According to transition-state theory on CCSD(T)//PBE0-D3(BJ), the gas-phase reaction BMe2(OiPr) → BHMe2 + Me2CO (remark: not checked against measurements) has a log10 of the high-pressure-limit unimolecular rate constant k∞ in s⁻¹ at 200 °C of -10.3, a log10 of the high-pressure-limit unimolecular rate constant k∞ in s⁻¹ at 300 °C of -6.2 and a log10 of the high-pressure-limit unimolecular rate constant k∞ in s⁻¹ at 400 °C of -3.2.
According to B2GP-PLYP-D3(BJ)//ωB97X-D3(BJ), the gas-phase dissociative ionization e⁻ + MoCl5(NMe3) → MoCl4(NMe3)⁺ + Cl + 2 e⁻ (remark: not checked against measurements) has a thermochemical onset at 0 K of 9.68 eV.
According to CCSD(T)//PBE0-D3(BJ), the gas-phase reaction SnCl2(SMe2) → SnCl2 + Me2S (remark: not checked against measurements) has a bond dissociation enthalpy at 298 K of 79.6 kJ mol⁻¹.
At the ωB97M-V//ωB97X-D3(BJ) level, the gas-phase ion-pair formation e⁻ + CH3CHF2 → CH3CHF⁺ + F⁻ + e⁻ (parent molecule: 1,1-difluoroethane) (remark: not checked against measurements) shows a thermochemical onset at 0 K of 9.61 eV.
At the optB88-vdW//r2SCAN+rVV10 level, the reaction O-[C3H9Si]* + SiH2(NEt2)2 → O-SiH2(NEt2)* + [C3H9Si]NEt2 (SiH2(NEt2)2 = bis(diethylamino)silane) at a full inhibitor layer of (dimethylamino)trimethylsilane (bound by SiMe3(NMe2) + H* → SiC3H9* + C2H7N; 0.7 per nm²) on amorphous SiO₂ with a methylated surface, used as a model of SiOCH, having 2.8 Si-CH₃ and 1.4 OH per square nanometer (1.45 nm² periodic slab model) (remark: not checked against measurements; one patch of a glass that a learned potential made; the slab may have a lower form) shows an E(adsorbed products) − E(separated reactants) of -0.81 eV and an overall reaction energy, separated reactants to separated products of 0.05 eV.
At the HSE06 on r2SCAN geometries level, an O atom (bonded to 3 In and 1 Ga; 3.13 Å from the defect) at interstitial H (charge -1; as H on metal; nearest metals Zn at 1.7 Å, Ga at 1.7 Å, Ga at 3.1 Å, In at 3.4 Å and In at 3.4 Å) in amorphous InGaZnO₄ (remark: such values missed their lab check; a learned potential made the glass; usually not the lowest form at this charge; includes a lasting rearrangement of the glass; the sign means little, as η is near 1) shows a ¹⁷O NMR quadrupolar coupling parameter C_Q of 3.81 MHz.
At the HSE06 on r2SCAN+rVV10 geometries level, Ba:HfO₂ in the antipolar Pbca phase, 3.12 cation% Ba, with compensating V_O on 1.56% of O sites (epitaxially strained to the (111) plane of the polar phase at +1% biaxial strain, in its own lowest-energy orientation, single Hf₃₁BaO₆₃ SQS) (remark: not checked against measurements) shows a calculated energy band gap (counting any defect levels) of 5.80 eV.
At the LAK on r2SCAN geometries level, an O atom (bonded to 1 In, 1 Ga and 1 Zn; 2.69 Å from the defect) at interstitial H (charge +1; as a hydroxyl; nearest metals Zn at 2.3 Å, Zn at 2.5 Å, Ga at 2.5 Å, In at 2.9 Å and Ga at 3.0 Å) in amorphous oxide with a metal composition of In:Ga:Zn = 1:1:2 (remark: such values missed their lab check; a learned potential made the glass; the sign means little, as η is near 1) shows a ¹⁷O NMR quadrupolar coupling parameter C_Q of -4.05 MHz.
According to rev-vdW-DF2, the band of the scissor of PH2 bonded to P (one mode per cell) at the reacting site after the step PH3(g) + H* → PH2* + H2(g) (at a surface P atom; with one H on each dimer) on H-covered In0.5Ga0.5P(001)-2×2 (slab model with a cell area of 1.3 nm²) (remark: not checked against measurements; the product may have lower forms) has an out-of-plane IR intensity per cell of 6.1 km/mol.
According to PBE0-D3(BJ)//ωB97X-D3(BJ), the gas-phase ion-pair formation e⁻ + GaCl3(NHMe2) → GaCl2(NHMe2)⁺ + Cl⁻ + e⁻ (remark: not checked against measurements) has a thermochemical onset at 0 K of 7.35 eV.
At the r2SCAN+rVV10 level, the reaction Si-Si + H2O → Si-OH + H-Si of one molecule with one Si-Si bond in hydrogenated amorphous silicon carbide (a-SiC:H, 42 at.% H, Si₄₀C₄₄H₆₀ cell) (at one 2.49 Å bond picked for a low product, with the attacked Si bonded to 1 H, 2 C and 1 Si, and the leaving Si to 3 C and 1 Si at angles of 98°, 107° and 135° to the bond, in the product) (remark: the glass is a bond-switching model) shows an attacked silicon to leaving silicon distance of 3.91 angstrom, a r(Si_attacked–O_molecule) of 1.66 angstrom, a separation of the migrating hydrogen from the molecule-derived oxygen of 2.32 angstrom and a distance between the leaving Si and the transferred H of 1.46 angstrom.
According to rev-vdW-DF2, SiH₂N(CH₃)₂* on TiSi₂(131) (C54 phase, Si/Ti termination, cell with a < b < c) has a q_ads (Bader) of -0.31 e, a change in work function due to adsorption of one adsorbate per 1.11 nm² of -0.34 eV and a highest harmonic wavenumber of the adsorbate of 3002 cm-1.
According to transition-state theory on HSE06-D3(BJ)//r2SCAN+rVV10, the etch step (*Si)(*SiH)2Si(OH) + H2O(g) → (*SiH)2Si(OH)2 + *SiH (H2O breaking the Si-Si back bond) on H-terminated Si(110) (one H per surface Si atom) (lateral cell size: 1.25 nm²) (remark: r2SCAN+rVV10 missed its lab check on barriers) has a log10 reaction rate (s⁻¹ per free site, from gas, 1 Torr, 25 °C) of -16.9, a log10 reaction rate (s⁻¹ per free site, from gas, 1 Torr, 250 °C) of -8.5, a log10 reaction rate (s⁻¹ per free site, from gas, 1 Torr, 600 °C) of -4.0, a log₁₀ of the surface reaction rate constant k (s⁻¹) from the adsorbed state at 25 °C of -12.5, a log₁₀ of the surface reaction rate constant k (s⁻¹) from the adsorbed state at 250 °C of -2.0 and a log₁₀ of the surface reaction rate constant k (s⁻¹) from the adsorbed state at 600 °C of 3.6.
According to r2SCAN+rVV10//rev-vdW-DF2, the reaction NbCp(CO)2* → Nb(CO)2* + (Cp)* on Si-terminated NbSi2(10-12) (remark: this method puts whole depositions too far uphill) has a reaction energy for separately adsorbed reactants and products of 1.18 eV.
According to DD-PBE0 on HSE06 geometries, Cr incorporated on the Si sublattice in beta-Si₃N₄ (charge -1, spin 3/2, about Cs symmetry, nucleus: N with 2 Si at 1.70 Å and 1 Cr at 1.89 Å, 1.89 Å from the atom with the most spin) has an isotropic ¹⁴N hfcc of -5.00 MHz, an axial part b of the ¹⁴N hyperfine interaction (A∥ = a_iso + 2b) of -0.28 MHz, a ¹⁴N quadrupole coupling constant e²qQ/h of -1.59 MHz and a Voronoi atomic spin population ρ of 0.022 electrons.
At the B2GP-PLYP-D3(BJ)//ωB97X-D3(BJ) level, O⁻ production by DEA to gas-phase SO₂Cl with SOCl as the neutral fragment (remark: not checked against measurements) shows a thermochemical onset at 0 K of 2.17 eV.
At the DD-PBE0 on HSE06 geometries level, a Mg–vacancy defect pair (Mg_{In}–V_{In}) in bixbyite In₂O₃ (charge 0, spin 1, on the In site with 6 O at a mean 2.18 Å and the In site with 6 O at a mean 2.19 Å, about C1 symmetry, nucleus: In with 5 O at 2.09 to 2.16 Å, 3.71 Å from the atom with the most spin) shows a NQCC of ¹¹⁵In of 257 MHz and a Voronoi atomic spin population ρ of 0.002 electrons.
According to DFT-HSE06, Sr incorporated on the Si sublattice in 4H-SiC in P6₃mc (Wyckoff 2a site, 4-fold coordinated by C, mean neighbour distance 1.88 Å) has a free-to-bound emission linewidth at room temperature (hole capture in charge state -2) of 0.43 eV.
At the detailed balance with unit sticking on optB88-vdW//rev-vdW-DF2 level, Mo(N(CH3)2)4 adsorbed on Si-terminated tetragonal MoSi2(112) (remark: the same calculation in rev-vdW-DF2 missed its lab check on binding energies; some starts fell apart, so it may be short-lived) shows a log10 k_des(200 °C) in s⁻¹ of 1.1, a log10 k_des(300 °C) in s⁻¹ of 4.3 and a log10 k_des(400 °C) in s⁻¹ of 6.5.
At the r2SCAN+rVV10//rev-vdW-DF2 level, SiH₃F* → SiH₂F* + H* on Mo(111) (remark: the same calculation in rev-vdW-DF2 missed its lab check; it probably has a faster way to split) shows an Ea from the adsorbed reactant of 0.03 eV and an apparent activation energy relative to the gas-phase reactant of -1.70 eV.
At the HSE06 (partly with r2SCAN force constants) + T-matrix and Boltzmann transport level, Mn incorporated on the Al sublattice in w-AlN (defect charge +2, spin moment 2 μB, concentration 1·10²⁰ cm⁻³, neglecting scattering by free electrons and holes) (remark: the same calculation in r2SCAN missed its lab check on dopants that give free carriers; leaves out scattering by the defect's spin or reorientation) shows a mean phonon-defect scattering rate τ⁻¹ at 2 THz from the mass perturbation VM alone of 0.14 ns⁻¹, a mean phonon-defect scattering rate τ⁻¹ at 3 THz from the mass perturbation VM alone of 0.83 ns⁻¹, a mean phonon-defect scattering rate τ⁻¹ at 4 THz from the mass perturbation VM alone of 3.5 ns⁻¹, a mean phonon-defect scattering rate τ⁻¹ at 6 THz from the mass perturbation VM alone of 51 ns⁻¹, a mean phonon-defect scattering rate τ⁻¹ at 8 THz from the mass perturbation VM alone of 51 ns⁻¹ and a mean phonon-defect scattering rate τ⁻¹ at 12 THz from the mass perturbation VM alone of 40 ns⁻¹.
According to rev-vdW-DF2//r2SCAN+rVV10, the etch step CH3Cl(g) → CH3 (on 1 O) + Cl (on 1 Ti) (CH3Cl breaking its C-Cl bond) on (110)-oriented rutile TiO₂ with a bare surface (in-plane supercell area: 1.15 nm2) (remark: not checked against measurements; sensitive to the slab's thickness) has an Ea from the adsorbed state of 1.67 eV, a transition-state energy relative to the separated reactants of 1.07 eV, an activation energy of the reverse reaction of 2.28 eV and an overall energy barrier (largest energy rise from any state to any later state) of 1.67 eV.
According to PBEsol on rescaled r2SCAN geometries, the Al_Ru–Al_Ru defect pair in Ru in P6₃/mmc (supercell with 96 lattice sites) (remark: not checked against measurements; the interaction reaches far, so further shells and periodic images may matter; only an order of magnitude, with no vibrational entropy) has a log₁₀ Keq for the pairing reaction X + Y ⇌ XY at 100 °C (dilute limit, concentrations normalized per host atom) of 2.3 and a log₁₀ Keq for the pairing reaction X + Y ⇌ XY at 400 °C (dilute limit, concentrations normalized per host atom) of 1.7.
According to transition-state theory on CCSD(T)//PBE0-D3(BJ), the gas-phase reaction ZnEt2 + NH3 → ZnEt(NH2) + C2H6 (remark: not checked against measurements; the barrier from the reactants' complex may be much higher) has a log10 of the reaction frequency per molecule (s⁻¹) in 100 Pa of co-reactant at 200 °C of -9.1, a log10 of the reaction frequency per molecule (s⁻¹) in 100 Pa of co-reactant at 300 °C of -7.0 and a log10 of the reaction frequency per molecule (s⁻¹) in 100 Pa of co-reactant at 400 °C of -5.5.